First-principles data

Cs$_{3}$Lu$_{2}$Ge$_{3}$TaTeO$_{16}$ [Cm, monoclinic], (221) slab
functional: r²SCAN
remark: may be polar
surface energy: 0.74 J/m²

LaGe [Cmcm]
functional: r²SCAN
highest magnetic moment on any atom: 0.14 μ_B
μ$_{0M}$: 0.00 T
absolute value of the spin polarization at E$_{F}$: 0.00 %
energy of the lowest non-ferromagnetic order relative to the ferromagnetic state: -11 meV per magnetic atom

WRe [P42/mmc]
functional: linear response in r²SCAN
electron-phonon coupling constant λ: 1.60

PaTe5 [Cmcm], (010) surface
functional: r²SCAN+rVV10
work function: 4.48 eV